Computed values

## OH-terminated α-Al2O3(1-102) with 4.1 terminal OH nm⁻² and 4.1 bridging OH nm⁻², band of the Al-O stretch of OH bonded to Al (5 modes per cell), 1.2 nm² surface cell
r2SCAN+rVV10 results
average length of the bonds undergoing the stretching vibration: 1.789 angstrom
Cartesian force constant of the bonded pair projected onto the bond axis: 13.5 eV/Å²

## hydroxylated m-HfO2(-111) with 2.3 terminal and 2.3 bridging OH groups per nm², band of the symmetric Hf-O stretch of OH bonded to two Hf (one mode per cell) at the reacting site after the step O-H* + MoOCl4 → O-MoOCl3* + HCl, 1.3 nm² surface cell
r2SCAN+rVV10 results
remark: other bonds also changed, which the equation doesn't show; the product may have lower forms
average length of the bonds undergoing the stretching vibration: 2.122 angstrom
Cartesian force constant of the bonded pair projected onto the bond axis: 6.1 eV/Å²

## Q³ α-cristobalite SiO2(101) surface (4.9 SiOH nm⁻²), band of the Si-O stretch of OH bonded to Si (mixed with the motion of the slab's own bonds; bend of OH bonded to Si; the higher in wavenumber of 2 such; 2 modes per cell) at the reacting site after the step O-H* + SiMe2(NMe2)2 → O-SiMe2(NMe2)* + HNMe2, 1.6 nm² surface cell
PBEsol results
remark: the product may have lower forms
average length of the bonds undergoing the stretching vibration: 1.626 angstrom

## β-Si3N4(0001) covered with NH2 (6.0 nm⁻²) and NH (6.0 nm⁻²), band of the Mo-N stretch of N bonded to C and Mo (mixed with the C-N stretch of N bonded to C and Mo; bend of NH bonded to Mo and Si; one mode per cell) at the reacting site after the step N-H* + Mo(NtBu)2(NMe2)2 → N-Mo(NtBu)2(NMe2)* + HNMe2, 1.5 nm² surface cell
rev-vdW-DF2 results
remark: the product may have lower forms
average length of the bonds undergoing the stretching vibration: 1.781 angstrom

## amorphous InGaZnO4 with 6.9 OH per nm², band of the O-H stretch of weakly hydrogen-bonded OH bonded to Ga (one mode per cell) at the reacting site after the step O-HfCl3* + H2O → O-HfCl2(OH)* + HCl (earlier: HfCl4 binds at O-H and loses Cl as HCl), 1.2 nm² cell
rev-vdW-DF2 results
remark: one small patch, and a learned potential made the glass; other bonds also changed, which the equation doesn't show; the product may have lower forms
average length of the bonds undergoing the stretching vibration: 0.979 angstrom

## bare Ru(0001), band of the symmetric Ru-N stretch of NH bonded to three Ru (one mode per cell) at the reacting site after the step NH2* → NH* + H* (earlier: NH2 is adsorbed alone), 1.0 nm² cell
PBEsol results
remark: the product may have lower forms
average length of the bonds undergoing the stretching vibration: 1.997 angstrom

## bare W(110), band of the symmetric Ru-C stretch of CH bonded to two C and Ru (mixed with the symmetric W-Ru stretch of Ru bonded to five C and four W; one mode per cell) at the reacting site after the step RuCp2 → Ru(C5H5)* + C5H5*, 1.1 nm² cell
PBEsol results
remark: the product may have lower forms
average length of the bonds undergoing the stretching vibration: 2.290 angstrom

## TiN(111) with a full layer of NH in place of the next N layer, band of the Mo-Cl stretch of Cl bonded to Mo (mixed with the antisymmetric Ti-N stretch of N bonded to Mo and three Ti; one mode per cell) at the reacting site after the step N-H* + MoO2Cl2 → N-MoO2Cl* + HCl, 0.9 nm² surface cell
r2SCAN+rVV10 results
remark: an idealized termination; the product may have lower forms
average length of the bonds undergoing the stretching vibration: 2.313 angstrom
Cartesian force constant of the bonded pair projected onto the bond axis: 12.5 eV/Å²
portion of the band attributable to the stated motion: 56 %

## clean (110) surface of molybdenum, band of the antisymmetric W-F stretch of F bonded to Mo and W (2 modes per cell) at the reacting site after the step WF6 → WF5* + F*, 1.1 nm² surface cell
rev-vdW-DF2 results
remark: the product may have lower forms
average length of the bonds undergoing the stretching vibration: 1.992 angstrom

## zinc-blende ZnS(110), with one H2S for each top Zn, a third of them split into SH and H, band of the S-H stretch of SH bonded to Hf and Zn (2 modes per cell) at the reacting site after the step S-H* + HfCl4 → S-HfCl3* + HCl, 1.2 nm² cell
r2SCAN+rVV10 results
remark: the product may have lower forms
average length of the bonds undergoing the stretching vibration: 1.342 angstrom
Cartesian force constant of the bonded pair projected onto the bond axis: 25.2 eV/Å²

## clean (100) surface of copper, band of the C-H stretch of CH3 bonded to N (2 modes per cell) at the reacting site after the step SiMe3(NMe2) → SiMe3* + NMe2*, 1.0 nm² surface cell
r2SCAN+rVV10 results
remark: the product may have lower forms
average length of the bonds undergoing the stretching vibration: 1.101 angstrom
Cartesian force constant of the bonded pair projected onto the bond axis: 27.2 eV/Å²

## (10-10) surface of GaN with one NH2 group bonded to each outermost gallium and one hydrogen atom to each outermost nitrogen, band of the Si-N stretch of NH bonded to Ga and Si (mixed with the skeletal bend at Si bonded to three C and N; one mode per cell) at the reacting site after the step N-H* + SiMe3(NMe2) → N-SiMe3* + HNMe2, 1.0 nm² surface cell
PBEsol results
remark: another conformer than in r2SCAN+rVV10; the product may have lower forms
average length of the bonds undergoing the stretching vibration: 1.744 angstrom